DFT results

Calculations on IrLaSr (P21/m) with DFT-r2SCAN yield a C44 of 17.3 GPa, a C55 of 6.2 GPa, a C66 of 36.4 GPa, a C15 of 6.3 GPa, a C25 of 1.7 GPa and a C35 of -4.4 GPa.